Calculated properties

Q: What does AM05 give for RuSc6Se2 (P-62m, No. 189) (at 6 GPa)?
A: The density of states within about 0.2 eV of the Fermi level is 0.947 states/eV per atom.

Task: estimate the r²SCAN result for AlB6Sb7 (R3, No. 146).
Answer: formation energy 0.32 eV/atom